crystal & case & functional & remark & ν̃_harm [cm^-1] & harmonic frequency ω of the deuterated analog (D for H) [cm^-1] \\
\hline
α-cristobalite SiO2(101) with 4.9 single silanols per nm² & band of the Si-O stretch of O bonded to Hf and Si (mixed with the Hf-O stretch of O bonded to Hf and Si; one mode per cell) at the reacting site after the step O-H* + HfCp(NMe2)3 → O-Hf(C5H5)(NMe2)2* + HNMe2, 1.6 nm² cell & r2SCAN+rVV10 & such values missed their lab check in r2SCAN+rVV10; the product may have lower forms & 1057 & 1056 \\